Crystal  Case  Theory  Remark  Result
bilayer of GaSe-type GaInTe2 (Te-Ga-In-Te from the bottom) on GaSe-type GaInTe2 (Te-In-Ga-Te from the bottom) in AbbA CbbC stacking  stacking order: bottom → top, anions: uppercase  HSE06-D3(BJ) on r2SCAN+rVV10 geometries  not checked against measurements; sensitive to the layer spacing, which this method didn't relax  ΔE relative to AbbA BaaB stacking -19.01 meV per unit cell
antiparallel bilayer of GaSe-type AlS on GaS midway between AbbA BaaB and AbbA CbbC stacking  stacking sequence read from the bottom up, capital letters denote anions, lattice-matched by strain  DFT (LDA)  not checked against measurements  ΔE relative to AbbA BaaB stacking 13.54 meV per unit cell; van der Waals gap (distance between facing atomic planes) 3.188 Å; electrostatic potential difference (vacuum above minus vacuum below) 32.2 mV